Calculations on Sr on C's site in 3C-SiC in F-43m (charge +4, no free-carrier scattering, 1e20 defects/cm³) with PBEsol (partly with r2SCAN force constants) + T-matrix and Boltzmann transport (remark: the same calculation in r2SCAN missed its lab check on dopants that give free carriers; the defect's scattering is probably a little low; from a small supercell, whose images affect the defect strongly; rough, as an atom is too loosely held to be harmonic) yield an average phonon-defect scattering rate at 2 THz due to force-constant changes only of 540 ns⁻¹, an average phonon-defect scattering rate at 3 THz due to force-constant changes only of 7.6 ns⁻¹, an average phonon-defect scattering rate at 4 THz due to force-constant changes only of 11 ns⁻¹, an average phonon-defect scattering rate at 6 THz due to force-constant changes only of 50 ns⁻¹, an average phonon-defect scattering rate at 8 THz due to force-constant changes only of 190 ns⁻¹ and an average phonon-defect scattering rate at 12 THz due to force-constant changes only of 200 ns⁻¹.